Calculated properties

At the DFT (r2SCAN) level, an O atom (neighbours Ga at 1.85 Å (which has 5 O), Ga at 1.92 Å (5 O), In at 2.19 Å (6 O)) in In-Ga-O in the amorphous phase (In:Ga at. ratio 3:1) (melt-quench model no. 4, without defects) (remark: not checked against measurements; a learned potential made the glass) shows an initial-state oxygen 1s core-electron binding energy minus its mean value in the film without defects of -0.65 eV.
According to DFT (r2SCAN), an O atom (neighbours Zn at 1.90 Å (which has 4 O), In at 2.13 Å (6 O), In at 2.15 Å (5 O); 3.86 Å from the defect) at an O vacancy holding one H (charge -1; as H on metal; the missing O was bonded to 3 In and 1 Ga; nearest metals Ga at 1.6 Å, In at 2.2 Å, In at 2.4 Å, In at 2.5 Å and Ga at 3.4 Å) in amorphous multicomponent oxide with In, Ga and Zn cations in a mole ratio of 2:1:2 (remark: not checked against measurements; a learned potential made the glass; it may ionize in a larger cell; metals trap two of the electrons, and in HSE06 such forms are almost never as stable as charge +1; includes a lasting rearrangement of the glass; without the cell's charged background, about 0.2 eV higher per unit of positive charge; with the core hole its sign may differ) has an initial-state oxygen 1s core-electron binding energy minus its mean value in the film without defects of -0.55 eV and a ΔEB(O 1s, initial state) with respect to the same site in the defect-free cell of -0.92 eV.
According to DFT (r2SCAN), an O atom (bonded to 2 In and 1 Zn; 3.93 Å from the defect) at an O vacancy (charge +2; the missing O was bonded to 3 In; nearest metals In at 2.1 Å, In at 2.2 Å, In at 2.2 Å, Zn at 3.0 Å and In at 3.2 Å) in amorphous InGaZnO₄ (remark: not checked against measurements; a learned potential made the glass; without the cell's charged background, about 0.2 eV higher per unit of positive charge; with the core hole its sign may differ) has an initial-state oxygen 1s core-electron binding energy minus its mean value in the film without defects of -0.49 eV and a ΔEB(O 1s, initial state) with respect to the same site in the defect-free cell of 0.01 eV.
According to DFT (r2SCAN), an O atom (bonded to 1 In and 3 Zn; 3.06 Å from the defect) at an O vacancy (charge 0; the missing O was bonded to 4 Zn; nearest metals Zn at 1.5 Å, Zn at 1.8 Å, Zn at 1.9 Å, Zn at 2.8 Å and Zn at 3.3 Å) in amorphous multicomponent oxide with In, Ga and Zn cations in a mole ratio of 1:1:4 (remark: not checked against measurements; a learned potential made the glass; with the core hole its sign may differ) has an initial-state oxygen 1s core-electron binding energy minus its mean value in the film without defects of 0.53 eV and a ΔEB(O 1s, initial state) with respect to the same site in the defect-free cell of -0.02 eV.
At the DFT (r2SCAN) level, an O atom (bonded to 4 Zn; 3.98 Å from the defect) at an O vacancy holding two H (charge +2; as one H on metal and a hydroxyl; the missing O was bonded to 3 In; nearest metals In at 2.1 Å, In at 2.2 Å, In at 2.9 Å, Zn at 3.5 Å and In at 3.6 Å) in In-Zn-O in the amorphous phase (In:Zn at. ratio 1:5) (remark: not checked against measurements; a learned potential made the glass; without the cell's charged background, about 0.2 eV higher per unit of positive charge; with the core hole its sign may differ) shows an initial-state oxygen 1s core-electron binding energy minus its mean value in the film without defects of 0.08 eV and a ΔEB(O 1s, initial state) with respect to the same site in the defect-free cell of 0.10 eV.
According to DFT (r2SCAN), an O atom (bonded to 4 In; 3.92 Å from the defect) at an O vacancy (charge +2; the missing O was bonded to 4 In; nearest metals In at 2.2 Å, In at 2.4 Å, In at 2.4 Å, In at 2.7 Å and In at 4.0 Å) in amorphous In2O3 (remark: not checked against measurements; a learned potential made the glass; without the cell's charged background, about 0.2 eV higher per unit of positive charge; with the core hole its sign may differ) has an initial-state oxygen 1s core-electron binding energy minus its mean value in the film without defects of 0.18 eV and a ΔEB(O 1s, initial state) with respect to the same site in the defect-free cell of 0.15 eV.
At the DFT (r2SCAN) level, an O atom (bonded to 2 In and 2 Ga; 2.72 Å from the defect) at an O vacancy holding two H (charge 0; as two H on metals; the missing O was bonded to 1 In and 2 Ga; nearest metals Ga at 1.9 Å, Ga at 2.0 Å, In at 2.2 Å, In at 3.2 Å and Ga at 3.2 Å) in In-Ga-O in the amorphous phase (In:Ga at. ratio 1:1) (remark: not checked against measurements; a learned potential made the glass; with the core hole its sign may differ) shows an initial-state oxygen 1s core-electron binding energy minus its mean value in the film without defects of 0.68 eV and a ΔEB(O 1s, initial state) with respect to the same site in the defect-free cell of 0.13 eV.
At the DFT (r2SCAN) level, an O atom (bonded to 3 In and 1 Zn; 3.67 Å from the defect) at an O vacancy (charge +2; the missing O was bonded to 1 In, 1 Ga and 1 Zn; nearest metals Zn at 2.0 Å, Ga at 2.5 Å, In at 2.5 Å, Zn at 3.2 Å and Ga at 3.6 Å) in amorphous multicomponent oxide with In, Ga and Zn cations in a mole ratio of 4:2:3 (remark: not checked against measurements; a learned potential made the glass; without the cell's charged background, about 0.2 eV higher per unit of positive charge; with the core hole its sign may differ) shows an initial-state oxygen 1s core-electron binding energy minus its mean value in the film without defects of -0.03 eV and a ΔEB(O 1s, initial state) with respect to the same site in the defect-free cell of 0.46 eV.
According to DFT (r2SCAN), an O atom (bonded to 3 Ga; 2.64 Å from the defect) at interstitial H (charge +1; as a hydroxyl; nearest metals Ga at 2.4 Å, Ga at 2.6 Å, Ga at 2.6 Å, Ga at 2.8 Å and Ga at 3.4 Å) in amorphous Ga-Zn oxide (Ga:Zn = 5:1) (remark: not checked against measurements; a learned potential made the glass; includes a lasting rearrangement of the glass; without the cell's charged background, about 0.2 eV higher per unit of positive charge; with the core hole its sign may differ) has an initial-state oxygen 1s core-electron binding energy minus its mean value in the film without defects of 0.19 eV and a ΔEB(O 1s, initial state) with respect to the same site in the defect-free cell of -0.07 eV.
According to DFT (r2SCAN), an O atom (bonded to 1 In and 2 Ga; 3.04 Å from the defect) at interstitial H (charge -1; as H on metal; nearest metals In at 1.8 Å, Zn at 2.2 Å, Zn at 2.9 Å, Zn at 2.9 Å and Ga at 3.1 Å) in amorphous multicomponent oxide with In, Ga and Zn cations in a mole ratio of 1:3:2 (remark: not checked against measurements; a learned potential made the glass; usually not the lowest form at this charge; includes a lasting rearrangement of the glass; without the cell's charged background, about 0.2 eV higher per unit of positive charge; with the core hole its sign may differ) has an initial-state oxygen 1s core-electron binding energy minus its mean value in the film without defects of 0.39 eV and a ΔEB(O 1s, initial state) with respect to the same site in the defect-free cell of -0.10 eV.
At the DFT (r2SCAN) level, an O atom (bonded to 2 In and 1 Zn; to 3 In and 1 Zn without the defect; 2.17 Å from the defect) at an O vacancy (charge +2; the missing O was bonded to 3 In and 1 Zn; nearest metals Zn at 2.1 Å, In at 2.4 Å, In at 2.6 Å, In at 2.7 Å and Zn at 2.8 Å) in In-Zn-O in the amorphous phase (In:Zn at. ratio 1:1) (remark: not checked against measurements; a learned potential made the glass; without the cell's charged background, about 0.2 eV higher per unit of positive charge; with the core hole its sign may differ) shows an initial-state oxygen 1s core-electron binding energy minus its mean value in the film without defects of 0.24 eV and a ΔEB(O 1s, initial state) with respect to the same site in the defect-free cell of 0.41 eV.
According to DFT (r2SCAN), an O atom (bonded to 1 Ga and 2 Zn; 3.13 Å from the defect) at interstitial H (charge -1; as H on metal; nearest metals Zn at 1.6 Å, Zn at 1.6 Å, Zn at 2.6 Å, Zn at 2.8 Å and Zn at 3.5 Å) in Ga-Zn-O in the amorphous phase (Ga:Zn at. ratio 1:2) (remark: not checked against measurements; a learned potential made the glass; usually not the lowest form at this charge; includes a lasting rearrangement of the glass; without the cell's charged background, about 0.2 eV higher per unit of positive charge; with the core hole its sign may differ) has an initial-state oxygen 1s core-electron binding energy minus its mean value in the film without defects of -0.43 eV and a ΔEB(O 1s, initial state) with respect to the same site in the defect-free cell of -0.33 eV.
At the DFT (r2SCAN) level, an O atom (bonded to 2 In and 2 Zn; to 1 In and 3 Zn without the defect; 3.42 Å from the defect) at interstitial H (charge +1; as a hydroxyl; nearest metals Zn at 2.5 Å, Ga at 2.5 Å, In at 2.6 Å, In at 2.8 Å and In at 2.9 Å) in amorphous multicomponent oxide with In, Ga and Zn cations in a mole ratio of 3:1:2 (remark: not checked against measurements; a learned potential made the glass; without the cell's charged background, about 0.2 eV higher per unit of positive charge; with the core hole its sign may differ) shows an initial-state oxygen 1s core-electron binding energy minus its mean value in the film without defects of -0.15 eV and a ΔEB(O 1s, initial state) with respect to the same site in the defect-free cell of 0.59 eV.
According to DFT (r2SCAN), an O atom (bonded to 2 In and 1 Ga; 2.75 Å from the defect) at an O vacancy holding one H (charge +1; as H on metal; the missing O was bonded to 1 In and 2 Ga; nearest metals Ga at 1.8 Å, In at 2.2 Å, Ga at 2.9 Å, Ga at 3.4 Å and Ga at 3.6 Å) in amorphous multicomponent oxide with In, Ga and Zn cations in a mole ratio of 2:3:1 (remark: not checked against measurements; a learned potential made the glass; includes a lasting rearrangement of the glass; without the cell's charged background, about 0.2 eV higher per unit of positive charge; with the core hole its sign may differ) has an initial-state oxygen 1s core-electron binding energy minus its mean value in the film without defects of -0.21 eV and a ΔEB(O 1s, initial state) with respect to the same site in the defect-free cell of -0.05 eV.
At the DFT (r2SCAN) level, an O atom (bonded to 3 In and 1 Zn; 2.59 Å from the defect) at an O vacancy holding one H (charge -1; as H on metal; the missing O was bonded to 3 In and 1 Zn; nearest metals In at 1.9 Å, Zn at 2.3 Å, In at 2.3 Å, In at 2.5 Å and In at 3.7 Å) in amorphous multicomponent oxide with In, Ga and Zn cations in a mole ratio of 5:1:3 (remark: not checked against measurements; a learned potential made the glass; it may ionize in a larger cell; metals trap two of the electrons, and in HSE06 such forms are almost never as stable as charge +1; without the cell's charged background, about 0.2 eV higher per unit of positive charge; with the core hole its sign may differ) shows an initial-state oxygen 1s core-electron binding energy minus its mean value in the film without defects of 0.06 eV and a ΔEB(O 1s, initial state) with respect to the same site in the defect-free cell of 0.12 eV.
According to DFT (r2SCAN), an O atom (bonded to 1 In and 2 Ga; 2.04 Å from the defect) at interstitial H (charge +1; as a hydroxyl; nearest metals In at 2.4 Å, Ga at 2.5 Å, In at 2.6 Å, Ga at 3.0 Å and Ga at 3.4 Å) in amorphous In-Ga oxide (In:Ga = 1:5) (remark: not checked against measurements; a learned potential made the glass; without the cell's charged background, about 0.2 eV higher per unit of positive charge; with the core hole its sign may differ) has an initial-state oxygen 1s core-electron binding energy minus its mean value in the film without defects of -0.71 eV and a ΔEB(O 1s, initial state) with respect to the same site in the defect-free cell of 0.01 eV.
According to DFT (r2SCAN), an O atom (bonded to 2 In, 1 Ga and 1 Zn; 3.04 Å from the defect) at interstitial H (charge -1; as a hydroxyl; nearest metals In at 2.7 Å, In at 2.8 Å, In at 2.9 Å, Ga at 2.9 Å and Ga at 2.9 Å) in amorphous multicomponent oxide with In, Ga and Zn cations in a mole ratio of 2:1:1 (remark: not checked against measurements; a learned potential made the glass; metals trap two of the electrons, and in HSE06 such forms are almost never as stable as charge +1; includes a lasting rearrangement of the glass; without the cell's charged background, about 0.2 eV higher per unit of positive charge; with the core hole its sign may differ) has an initial-state oxygen 1s core-electron binding energy minus its mean value in the film without defects of 0.00 eV and a ΔEB(O 1s, initial state) with respect to the same site in the defect-free cell of 0.03 eV.
According to DFT (r2SCAN), an O atom (bonded to 3 In and 1 Zn; 3.77 Å from the defect) at interstitial H (charge +1; as a hydroxyl; nearest metals Zn at 2.7 Å, In at 2.7 Å, In at 2.9 Å, Zn at 3.0 Å and In at 3.2 Å) in In-Zn-O in the amorphous phase (In:Zn at. ratio 2:1) (remark: not checked against measurements; a learned potential made the glass; without the cell's charged background, about 0.2 eV higher per unit of positive charge; with the core hole its sign may differ) has an initial-state oxygen 1s core-electron binding energy minus its mean value in the film without defects of -0.06 eV and a ΔEB(O 1s, initial state) with respect to the same site in the defect-free cell of 0.07 eV.
According to DFT (r2SCAN), an O atom (bonded to 3 Zn; to 4 Zn without the defect; 1.67 Å from the defect) at interstitial H (charge -1; as a hydroxyl; nearest metals Zn at 2.3 Å, Zn at 2.4 Å, Zn at 2.5 Å, Zn at 2.7 Å and Zn at 2.9 Å) in amorphous In-Zn oxide (In:Zn = 1:3) (remark: not checked against measurements; a learned potential made the glass; it may ionize in a larger cell; metals trap two of the electrons, and in HSE06 such forms are almost never as stable as charge +1; includes a lasting rearrangement of the glass; without the cell's charged background, about 0.2 eV higher per unit of positive charge; with the core hole its sign may differ) has an initial-state oxygen 1s core-electron binding energy minus its mean value in the film without defects of -0.31 eV and a ΔEB(O 1s, initial state) with respect to the same site in the defect-free cell of 0.07 eV.
According to DFT (r2SCAN), an O atom (bonded to 1 In, 1 Ga and 1 Zn; 1.53 Å from the defect) at an O vacancy (charge +2; the missing O was bonded to 1 In and 3 Zn; nearest metals Zn at 2.2 Å, In at 2.4 Å, Zn at 2.8 Å, Ga at 3.0 Å and Zn at 3.0 Å) in amorphous multicomponent oxide with In, Ga and Zn cations in a mole ratio of 1:3:6 (remark: not checked against measurements; a learned potential made the glass; without the cell's charged background, about 0.2 eV higher per unit of positive charge; with the core hole its sign may differ) has an initial-state oxygen 1s core-electron binding energy minus its mean value in the film without defects of 0.18 eV and a ΔEB(O 1s, initial state) with respect to the same site in the defect-free cell of 0.19 eV.
At the DFT (r2SCAN) level, an O atom (bonded to 2 In and 2 Zn; 3.65 Å from the defect) at an O vacancy (charge +2; the missing O was bonded to 1 In, 1 Ga and 1 Zn; nearest metals Zn at 2.1 Å, Ga at 2.7 Å, In at 2.9 Å, Zn at 3.4 Å and Ga at 3.5 Å) in amorphous multicomponent oxide with In, Ga and Zn cations in a mole ratio of 1:2:1 (remark: not checked against measurements; a learned potential made the glass; includes a lasting rearrangement of the glass; without the cell's charged background, about 0.2 eV higher per unit of positive charge; with the core hole its sign may differ) shows an initial-state oxygen 1s core-electron binding energy minus its mean value in the film without defects of 0.06 eV and a ΔEB(O 1s, initial state) with respect to the same site in the defect-free cell of 0.00 eV.